Compound; Theory; Remark; Result
amorphous Ge36In5Se59; r²SCAN+rVV10; a learned potential made the glass; "constant-volume specific heat (harmonic approximation, 100 K) 0.220 J/(g K); constant-volume specific heat (harmonic approximation, 150 K) 0.263 J/(g K); constant-volume specific heat (harmonic approximation, 200 K) 0.284 J/(g K); constant-volume specific heat (harmonic approximation, 250 K) 0.295 J/(g K); constant-volume specific heat (harmonic approximation, 300 K) 0.302 J/(g K); constant-volume specific heat (harmonic approximation, 400 K) 0.308 J/(g K)"
amorphous Co64B27P9 alloy (at.%); DFT-r2SCAN; a learned potential made the glass; "constant-volume specific heat (harmonic approximation, 100 K) 0.216 J/(g K); constant-volume specific heat (harmonic approximation, 150 K) 0.324 J/(g K); constant-volume specific heat (harmonic approximation, 200 K) 0.395 J/(g K); constant-volume specific heat (harmonic approximation, 250 K) 0.442 J/(g K); constant-volume specific heat (harmonic approximation, 300 K) 0.474 J/(g K); constant-volume specific heat (harmonic approximation, 400 K) 0.512 J/(g K)"
a-Ge40As10Te43S7 (at.%); r²SCAN+rVV10; a learned potential made the glass; "constant-volume specific heat (harmonic approximation, 500 K) 0.262 J/(g K); constant-volume specific heat (harmonic approximation, 600 K) 0.263 J/(g K)"
a-Ge26Te5Se69 (at.%); r²SCAN+rVV10; a learned potential made the glass; "constant-volume specific heat (harmonic approximation, 500 K) 0.306 J/(g K); constant-volume specific heat (harmonic approximation, 600 K) 0.308 J/(g K)"
a-(Al2O3)0.6(Ta2O5)0.4; r²SCAN+rVV10; a learned potential made the glass; "constant-volume specific heat (harmonic approximation, 100 K) 0.153 J/(g K); constant-volume specific heat (harmonic approximation, 150 K) 0.240 J/(g K); constant-volume specific heat (harmonic approximation, 200 K) 0.313 J/(g K); constant-volume specific heat (harmonic approximation, 250 K) 0.371 J/(g K); constant-volume specific heat (harmonic approximation, 300 K) 0.416 J/(g K); constant-volume specific heat (harmonic approximation, 400 K) 0.479 J/(g K)"
a-(HfO2)0.444(SiO2)0.321(Nb2O5)0.142(Y2O3)0.093; r²SCAN+rVV10; a learned potential made the glass; "constant-volume specific heat (harmonic approximation, 100 K) 0.158 J/(g K); constant-volume specific heat (harmonic approximation, 150 K) 0.239 J/(g K); constant-volume specific heat (harmonic approximation, 200 K) 0.302 J/(g K); constant-volume specific heat (harmonic approximation, 250 K) 0.351 J/(g K); constant-volume specific heat (harmonic approximation, 300 K) 0.388 J/(g K); constant-volume specific heat (harmonic approximation, 400 K) 0.439 J/(g K)"
a-Ge15As22Te63 (at.%); r²SCAN+rVV10; a learned potential made the glass; "constant-volume specific heat (harmonic approximation, 100 K) 0.181 J/(g K); constant-volume specific heat (harmonic approximation, 150 K) 0.205 J/(g K); constant-volume specific heat (harmonic approximation, 200 K) 0.216 J/(g K); constant-volume specific heat (harmonic approximation, 250 K) 0.221 J/(g K); constant-volume specific heat (harmonic approximation, 300 K) 0.224 J/(g K); constant-volume specific heat (harmonic approximation, 400 K) 0.227 J/(g K)"
a-Ge18Sb6Se76 (at.%); r²SCAN+rVV10; a learned potential made the glass; "constant-volume specific heat (harmonic approximation, 500 K) 0.304 J/(g K); constant-volume specific heat (harmonic approximation, 600 K) 0.306 J/(g K)"
a-(ZnO)0.693(In2O3)0.307; r²SCAN+rVV10; a learned potential made the glass; "constant-volume specific heat (harmonic approximation, 100 K) 0.195 J/(g K); constant-volume specific heat (harmonic approximation, 150 K) 0.277 J/(g K); constant-volume specific heat (harmonic approximation, 200 K) 0.339 J/(g K); constant-volume specific heat (harmonic approximation, 250 K) 0.383 J/(g K); constant-volume specific heat (harmonic approximation, 300 K) 0.414 J/(g K); constant-volume specific heat (harmonic approximation, 400 K) 0.452 J/(g K)"
a-(HfO2)0.889(La2O3)0.111; r²SCAN+rVV10; a learned potential made the glass; "constant-volume specific heat (harmonic approximation, 100 K) 0.124 J/(g K); constant-volume specific heat (harmonic approximation, 150 K) 0.180 J/(g K); constant-volume specific heat (harmonic approximation, 200 K) 0.224 J/(g K); constant-volume specific heat (harmonic approximation, 250 K) 0.256 J/(g K); constant-volume specific heat (harmonic approximation, 300 K) 0.279 J/(g K); constant-volume specific heat (harmonic approximation, 400 K) 0.308 J/(g K)"
amorphous Al65Si13Hf12Sr10 oxide; r²SCAN+rVV10; a learned potential made the glass; "constant-volume specific heat (harmonic approximation, 500 K) 0.703 J/(g K); constant-volume specific heat (harmonic approximation, 600 K) 0.738 J/(g K)"
amorphous Co80Hf20 alloy (at.%); DFT-r2SCAN; a learned potential made the glass; "constant-volume specific heat (harmonic approximation, 100 K) 0.185 J/(g K); constant-volume specific heat (harmonic approximation, 150 K) 0.236 J/(g K); constant-volume specific heat (harmonic approximation, 200 K) 0.261 J/(g K); constant-volume specific heat (harmonic approximation, 250 K) 0.274 J/(g K); constant-volume specific heat (harmonic approximation, 300 K) 0.282 J/(g K); constant-volume specific heat (harmonic approximation, 400 K) 0.290 J/(g K)"